[DFT-LDA] SnGeSTe (Pm, monoclinic), two-dimensional (2D) nanosheet, 2 monolayers (remark: doubtful): E_vac − E_VBM = 5.1 eV
[DFT-LDA] SnPdSe3 (P21/m, monoclinic), two-dimensional (2D) nanosheet, 1-layer-thick film (remark: doubtful: it includes the strain energy of another functional's geometry): formation energy = -0.3 eV per atom
[MS-B86bl] V4Ba3O13 (C2/c, monoclinic) (remark: doubtful: it includes the strain energy of another functional's geometry): formation energy = -2.6 eV per atom
[HSE06 hybrid DFT] Y3PTe2(10-10) surface (P-3m1, trigonal), film thickness 14.3 Å: calculated energy gap = 0.0 eV